Simulation summary

Task: estimate the PBE+D3(BJ) result for a Br-for-Te substitution (BrTe) (site 2 of 3) in Ga₂TeSe in Cm (1 out of 9).
Answer: lattice constant a 16.70 Å, lattice constant b 4.002 Å, lattice constant c 10.08 Å, mean distance from the doped site to its 3 nearest neighbours 2.698 Å and change in volume per atom -0.089 %

Q: What does DFT (r2SCAN) give for a B-for-C substitution (BC) (next to 6 Ta) in TiTa₃C₄ in Pm3̄m (1 out of 16)?
A: The lattice constant a is 4.441 Å, the mean distance from the doped site to its 6 nearest neighbours is 2.223 Å and the change in volume per atom is 0.570 %.